We ran DFT (r2SCAN) on cubic Cr7Sn [Pm-3] and found that its DOS near E_F (about ±0.2 eV) is 1.003 states/eV per atom.
We ran hybrid DFT (HSE06) on trigonal Hf3ZrBi2As2 [P3m1] and found that its DOS near E_F (about ±0.2 eV) is 0.197 states/eV per atom.
We ran WC on tetragonal PdCoPt2 [P4/mmm] and found that its DOS near E_F (about ±0.2 eV) is 1.500 states/eV per atom, its ⟨v_F⟩ is 2.947 10⁵ m/s, its spin polarization around the Fermi energy is -44.92 % and its largest single-site spin moment (m_max) is 1.962 Bohr magnetons.
When rhombohedral TaMo2C2 [R-3m] is calculated with SCAN+rVV10, the DOS near E_F (about ±0.2 eV) is 0.454 states/eV per atom.